Computed values

Formula, Symmetry, Functional, Formation energy [eV/atom]
Rb5AgO2Te, No. 123, DFT (r2SCAN), -1.1
V3Mo3Sn2, No. 148, hybrid DFT (HSE06), -0.1
In3Al4AsBi6, R3m, PET-OMAD-S (machine-learned potential), 0.1
SrCa2YTe4, No. 10, r²SCAN+SOC, -1.8